Calculated properties

β-Si3N4(0001) with 6.0 NH2/nm² and 6.0 NH/nm², band of the bend of NH bonded to two Si (mixed with the rock of BH2 bonded to B and N; the 3rd highest in wavenumber of 3 such; one mode per cell) at the reacting site after the step N-H* + B2H6 → N-B2H5* + H2, 1.5 nm² cell
functional: r2SCAN+rVV10
remark: not checked against measurements; the product may have lower forms
infrared intensity (per cell, field normal to the surface): 6.4 km/mol

clean (110) surface of GaAs following HBr adsorption to a coverage of 2.2 molecules/nm², reaction HBr(g) → HBr(surface, split or whole), 1.35 nm² cell
functional: rev-vdW-DF2//r2SCAN+rVV10
remark: r2SCAN+rVV10 missed its lab check on metals
mean reaction energy (from zero up to this coverage): -1.34 eV
mean reaction energy (from 0.7 per nm² up to this coverage): -1.38 eV

(2×1)-reconstructed Ge(100) surface with each dimer atom capped by a single Br, etch step (*Ge)2(*GeBr)GeBr + H2O(g) → (*Ge)2GeBr(OH) + *GeHBr (H2O breaking the Ge-Ge dimer bond), 1.28 nm² cell
functional: r2SCAN+rVV10
remark: this method missed its lab check on barriers
activation barrier (from the adsorbed state): 1.81 eV
transition-state energy (relative to the separated reactants): 1.29 eV
reverse barrier: 0.27 eV
overall barrier (largest rise from any state to a later one): 1.81 eV

α-Al2O3 (R-3c), substitutional Ga on the Al site adjacent to substitutional Y on the Al site, charge -1, spin 1/2, about C1 symmetry, nucleus: O with 2 Al at 1.74 to 1.83 Å, 1 Ga at 2.04 Å and 1 Y at 2.20 Å, 2.04 Å from the atom with the most spin
functional: HSE
remark: this charge is never the stable one
principal ¹⁷O hyperfine value (smallest in size): -152 MHz
principal ¹⁷O hyperfine value (middle in size): -152 MHz
principal ¹⁷O hyperfine value (largest in size): -210 MHz
core-polarization part of the isotropic ¹⁷O hyperfine coupling: 13.5 MHz

(2×1)-reconstructed Si0.25Ge0.75(001) surface terminated with hydrogen except at the reaction site, band of the symmetric stretch of H bonded to B and Si (mixed with the antisymmetric stretch of H bonded to B and Si; one mode per cell) at the reacting site after the step B2H6(g) → BH3* + BH3(g) (at the two atoms of one dimer (bare Si and bare Si)), 2.5 nm² cell
functional: rev-vdW-DF2
remark: not checked against measurements; the product may have lower forms
infrared intensity (per cell, field normal to the surface): 5.8 km/mol

wurtzite AlN (P63mc), C on N's site next to Ca on Al's site, charge -1, spin 1/2, about C3v symmetry, nucleus: Al with 3 N at 1.89 to 1.90 Å and 1 C at 1.92 Å, 1.92 Å from the atom with the most spin, mean of 3 alike
functional: DD-PBE0 on HSE06 geometries
remark: the isotropic part lacks core polarization
isotropic ²⁷Al hyperfine coupling a: -32.6 MHz
axial ²⁷Al hyperfine coupling b (A∥ = a + 2b): 1.17 MHz

HfO4Zr (Pc), substitutional Si on the Hf site adjacent to H in an interstitial position, polar orthorhombic phase, Hf and Zr in alternate (001) planes, charge 0, spin 1/2, about C1 symmetry, nucleus: Zr with 7 O at 2.09 to 2.31 Å, 3.3 Å from the atom with the most spin
functional: DD-PBE0 on HSE06 geometries
remark: this charge is never the stable one; the isotropic part lacks core polarization
axial ⁹¹Zr hyperfine coupling b (A∥ = a + 2b): -0.80 MHz

4H-CSi (P6_3mc), substitutional vanadium on the Si site adjacent to a native C interstitial, 4H polytype, charge +1, spin 1, on the quasi-cubic site of Si, about C3v symmetry, nucleus: V with 5 C at 1.75 to 2.24 Å and 3 Si at 2.58 Å, part of the defect and with the most spin
functional: HSE
remark: not checked against measurements; the ground state is unsure
quadrupole coupling eQVzz/h of ⁵¹V: 8.01 MHz
field-gradient asymmetry η: 0.00

gas-phase abstraction step [Cu(dmap)2] + CH3 → [Cu(CH3N(CH3)CHCH(CH3)O)(dmap)] + CH4, dmap: 1-dimethylamino-2-propoxide
functional: transition-state theory with Eckart tunneling on ωB97M-V//ωB97X-D3(BJ)
remark: not checked against measurements
log10 of the rate constant in cm³ molecule⁻¹ s⁻¹ (100 °C, high-pressure limit): -35.2
log10 of the rate constant in cm³ molecule⁻¹ s⁻¹ (200 °C, high-pressure limit): -30.6
log10 of the rate constant in cm³ molecule⁻¹ s⁻¹ (300 °C, high-pressure limit): -27.6
log10 of the rate constant in cm³ molecule⁻¹ s⁻¹ (400 °C, high-pressure limit): -25.5

a Si dangling bond (backed by three Si) with added OH near the interface of Si2N2O on Si(001), 1.0 Å into the Si from interface 2
functional: r²SCAN
remark: one site in one model; the site was built around H, so may be tight; a lower structure may be missing; its depth differs with its charge; not checked against measurements
passivation reaction energy (negative if exothermic) exchanging atoms with O2 molecules and H2 molecules (Fermi level at mid-gap of Si): -3.88 eV
passivation reaction energy (negative if exothermic) from H2O, releasing 1/2 H2 (Fermi level at mid-gap of Si): -1.39 eV

antipolar orthorhombic (Pbca) Hf0.25Zr0.75O2 with Al on 6.25% of the cation sites and compensating vacancies on 1.56% of the O sites, stress-free, one quasi-random Zr23Hf7Al2O63 cell
functional: HSE06 on r2SCAN+rVV10 geometries
remark: not checked against measurements
theoretical band gap (counting any defect levels): 5.31 eV

amorphous HfO2 with 6.7 OH per nm², reaction O-Hf(C5H5)(NMe2)2* + H2O → O-Hf(C5H5)(NMe2)(OH)* + HNMe2 (co-reactant's ligand exchange; following O-H* + HfCp(NMe2)3 → O-Hf(C5H5)(NMe2)2* + HNMe2; the grafted Hf is bonded to one O and one OH of the surface), 1.19 nm² cell
functional: transition-state theory on HSE06-D3(BJ)//r2SCAN+rVV10
remark: r2SCAN+rVV10 missed its lab check on barriers; a higher saddle may lie on the way; one patch of a glass that a learned potential made; the barrier may be largely the molecule's release from another site
log10 of the rate constant of crossing the barrier in s⁻¹ (from the adsorbed state, 300 °C): 6.1
log10 of the rate constant of crossing the barrier in s⁻¹ (from the adsorbed state, 400 °C): 7.0